First-principles data

Within scalar-relativistic r²SCAN, the Na–Si pair (neutral atoms, isolated) (lowest-energy electronic state found) is found to have an E(HOMO) at a distance of 2.4 Å of -3.88 eV.
Within scalar-relativistic r²SCAN, the H–Br pair (neutral atoms, isolated) (lowest-energy electronic state found) is found to have an E(HOMO) at a distance of 0.6 Å of -8.45 eV, an E(HOMO) at a distance of 0.7 Å of -8.27 eV, an E(HOMO) at a distance of 0.8 Å of -8.15 eV, an E(HOMO) at a distance of 0.9 Å of -8.07 eV, an E(HOMO) at a distance of 1 Å of -7.99 eV and an E(HOMO) at a distance of 1.1 Å of -7.93 eV.
Within scalar-relativistic r²SCAN, an isolated pair of neutral Se and Kr atoms (lowest electronic state found) is found to have an E(HOMO) at a distance of 0.7 Å of -3.60 eV, an E(HOMO) at a distance of 0.8 Å of -3.71 eV, an E(HOMO) at a distance of 0.9 Å of -3.84 eV, an E(HOMO) at a distance of 1 Å of -3.97 eV, an E(HOMO) at a distance of 1.1 Å of -4.09 eV and an E(HOMO) at a distance of 1.2 Å of -4.24 eV.
Within scalar-relativistic r²SCAN, the Kr–Cd pair (neutral atoms, isolated) (lowest-energy electronic state found) is found to have an E(HOMO) at a distance of 2.2 Å of -4.48 eV, an E(HOMO) at a distance of 2.4 Å of -4.76 eV, an E(HOMO) at a distance of 2.6 Å of -5.02 eV, an E(HOMO) at a distance of 2.8 Å of -5.24 eV, an E(HOMO) at a distance of 3 Å of -5.42 eV and an E(HOMO) at a distance of 3.25 Å of -5.58 eV.
Within scalar-relativistic r²SCAN, an isolated pair of neutral H and Ba atoms (lowest electronic state found) is found to have an E(HOMO) at a distance of 1.2 Å of -2.76 eV, an E(HOMO) at a distance of 1.3 Å of -2.73 eV, an E(HOMO) at a distance of 1.4 Å of -2.71 eV, an E(HOMO) at a distance of 1.5 Å of -2.71 eV, an E(HOMO) at a distance of 1.6 Å of -2.73 eV and an E(HOMO) at a distance of 1.8 Å of -2.79 eV.
the Li–Co pair (neutral atoms, isolated) (lowest-energy electronic state found) was studied in scalar-relativistic r²SCAN, where its E(HOMO) at a distance of 0.7 Å equals -3.24 eV, its E(HOMO) at a distance of 0.8 Å equals -3.06 eV, its E(HOMO) at a distance of 0.9 Å equals -2.91 eV, its E(HOMO) at a distance of 1 Å equals -4.07 eV, its E(HOMO) at a distance of 1.1 Å equals -4.36 eV and its E(HOMO) at a distance of 1.2 Å equals -4.60 eV.
the Mo–Pb pair (neutral atoms, isolated) (lowest-energy electronic state found) was studied in scalar-relativistic r²SCAN, where its E(HOMO) at a distance of 2.6 Å equals -4.18 eV.
Within scalar-relativistic r²SCAN, the F–Ba pair (neutral atoms, isolated) (lowest-energy electronic state found) is found to have an E(HOMO) at a distance of 1.1 Å of -2.29 eV, an E(HOMO) at a distance of 1.2 Å of -2.28 eV, an E(HOMO) at a distance of 1.3 Å of -2.30 eV, an E(HOMO) at a distance of 1.4 Å of -2.34 eV, an E(HOMO) at a distance of 1.5 Å of -2.40 eV and an E(HOMO) at a distance of 1.6 Å of -2.48 eV.